First-principles data

According to scalar-relativistic r2SCAN, the isolated neutral O–Cu diatomic system (lowest electronic state found, spin-unrestricted) has a net number of unpaired spins (0.9 Å apart) of 1, a net number of unpaired spins (1 Å apart) of 1, a net number of unpaired spins (1.1 Å apart) of 1, a net number of unpaired spins (1.2 Å apart) of 1, a net number of unpaired spins (1.3 Å apart) of 1 and a net number of unpaired spins (1.4 Å apart) of 1.
At the ωB97X-D3(BJ) level, gaseous PH(NMe2)⁻ (singlet, anion of: (dimethylamido)hydridophosphorus) shows a zero-point energy of 2.433 eV.
According to PBE0-D3(BJ), the gas-phase reaction IrCp(CO)2 + NH3 → Ir(NH2)(CO)2 + CpH has a magnitude of the transition state's imaginary frequency of 492 cm-1, a N-H distance in the transition state (breaking bond) of 1.567 Å, a Ir-C distance in the transition state (breaking bond) of 3.177 Å, a C-H distance in the transition state (forming bond) of 1.211 Å and a Ir-N distance in the transition state (forming bond) of 2.058 Å.
According to r2SCAN ΔSCF on r2SCAN+rVV10 geometries, a surface Al atom (bonded to 3 O, and to Cl of the adsorbate; 0.2 Å below the adsorbate-free surface's top heavy atom) beside reacted HfCl4 (split into Cl3Hf (on Al and O) and Cl (on Al)) on clean a-Al2O3 slab (coverage 0.90 per nm²) (remark: its lab check passed, but had no case like this; one small patch, and a learned potential made the glass; other products may be lower) has a core-level Al 2p3/2 binding-energy shift (relative to the substrate's own line) of 0.54 eV, an initial-state part of the Al 2p3/2 shift (relative to the substrate's own line) of 0.41 eV and a final-state (screening) part of the Al 2p3/2 shift (relative to the substrate's own line) of 0.13 eV.
At the detailed balance with unit sticking on rev-vdW-DF2 level, chlorine adatom at the silicon-terminated (112) face of tetragonal MoSi2 (remark: this method missed its lab check on binding energies) shows a log10 of the desorption rate constant in s⁻¹ (200 °C) of -25.7, a log10 of the desorption rate constant in s⁻¹ (300 °C) of -18.8 and a log10 of the desorption rate constant in s⁻¹ (400 °C) of -13.9.
At the PBE0-D3(BJ) level, the gas-phase reaction WCl5 + H2O → WCl4(OH) + HCl (remark: not checked against measurements; spin-orbit coupling is treated only roughly; the barrier from the reactants' complex may be much higher) shows an activation enthalpy at 298 K (one step, from separated reactants) of 9.0 kJ/mol and an activation entropy at 298 K and 1 bar (one step, from separated reactants) of -145 J/(mol K).
At the PBEsol ΔSCF on r2SCAN+rVV10 geometries level, a Cl atom (in Cl3Si; bonded to Si, and to 2 Mo of the surface) of the adsorbed product of the step SiCl4 → SiCl3* + Cl* on clean Mo(110) (coverage 0.89 per nm²) (remark: its lab check passed, but had no case like this; the product may have lower forms) shows a core-level Cl 2p3/2 binding energy (from the Fermi level, calibrated to one measured line) of 199.47 eV.
According to GGA-PBEsol, P21/c-phase HfO2 with 6.25% of cation sites Y, 3.12% of cation sites Ce and 1.56% of O sites vacant to compensate charge (stress-free, one quasi-random Hf29Y2CeO63 cell) (remark: not checked against measurements) has a theoretical band gap (counting any defect levels) of 1.8 eV.
According to r²SCAN, Ti diffusion in bulk hcp Ru (remark: this method missed its lab check) has an energy of the substitutional Ti above the most stable state of Ti there of 0.00 eV and an energy of the pair of substitutional Ti and a vacancy on Ru sites above the most stable state of Ti there of 2.77 eV.
At the r2SCAN+rVV10 level, HfCl4 on fluorinated bixbyite Y2O3(111) (9.3 F/nm²) (coverage 0.52 per nm², intact) (remark: one of several forms of this termination) shows a deformation energy of the surface of 1.51 eV, a deformation energy of the adsorbate of 2.32 eV, an interaction energy of the deformed adsorbate and surface of -6.56 eV, a nonlocal dispersion term of the adsorption energy of -0.50 eV, a zero-point energy change on adsorption of 0.02 eV and a highest harmonic wavenumber of the adsorbate of 369 cm-1.
According to r2SCAN with HSE06 band edges, substitutional Pd on the Si site in sinoite (Si2ON2) (remark: a further charge may be stable) has a lowest stable charge of -4 e.
At the r2SCAN-D4/SMD//B3LYP-D4 level, the aqueous cleavage of the Si-Si bond of Si(BH3⁻)(SiH3)(OH)-SiH3 (a cluster model of silicon with boron) by HF2⁻ (3 further explicit waters, etchant at 1 mol/L, direct path with no adduct) (remark: this method missed its lab check; the change with temperature is unreliable; continuum solvation is poor at so high a charge) shows a log10 of the Eyring rate per bond in s⁻¹ (80 °C, 1 mol/L of etchant) of -1.7.
According to r²SCAN, substitutional As on the Nb site in B-Nb2O5 in C2/c, monoclinic has a distance from the As atom to its nearest neighbour, O (charge +4) of 1.71 Å, a displacement of the As atom from the lattice site (charge +4) of 0.39 Å, a distance from the As atom to its nearest neighbour, O (charge 0) of 1.77 Å, a displacement of the As atom from the lattice site (charge 0) of 0.18 Å, a distance from the As atom to its nearest neighbour, O (charge -2) of 1.76 Å and a displacement of the As atom from the lattice site (charge -2) of 0.21 Å.
According to r²SCAN, single hydrogen atom at an oxygen vacancy site in a-InGaZnO4 (charge -1, with H bonded to Zn at 1.61 Å, Ga at 1.90 Å, and 2.55 Å from the nearest O) (remark: a learned potential made the glass; this method's wavenumbers just missed their lab check) has a highest harmonic wavenumber of H of 1583 cm-1 and a Bader charge of H of -0.48 e.
At the ωB97M-V//ωB97X-D3(BJ) level, the gas-phase ion-pair formation e⁻ + SiH2(vinyl) → SiH(vinyl)⁺ + H⁻ + e⁻ (remark: not checked against measurements) shows a thermochemical threshold energy at 0 K of 10.17 eV.
At the r2SCAN+rVV10 level, the reaction O-H* + HfCl4 → O-HfCl3* + HCl at a full inhibitor layer of butanoic acid (bound by nPrCOOH + OH* → C4H7O2* + H2O; 3.4 per nm²) on amorphous SiO2 with 4.1 OH per nm² (1.45 nm² cell) (remark: not checked against measurements; one patch of a glass that a learned potential made; the slab has a lower form) shows a reaction energy (from the separated reactants to the adsorbed products) of -0.74 eV and a reaction energy (from the separated reactants to the separated products) of -0.06 eV.